Within r2SCAN+rVV10, Zn4AsPI2 [I-4, No. 82] is found to have an electrons per atom (filled shells, P 3p) of 4.7, a band centre from the valence band top (filled shells, P 3p) of -2.08 eV, an electrons per atom (filled shells, I 5p) of 5.6 and a band centre from the valence band top (filled shells, I 5p) of -2.97 eV. Li(XeF2)3(AsF6) [P2_1, No. 4] was studied in r2SCAN+rVV10, where its field gradient Vzz (Li) equals -0.034 ×10²¹ V/m², its field gradient's asymmetry (Li) equals 0.91, its quadrupole coupling size (Li) equals 0.033 MHz, its highest NQR line (Li) equals 0.019 MHz, its field gradient Vzz (As) equals 3.02 ×10²¹ V/m² and its field gradient's asymmetry (As) equals 0.08.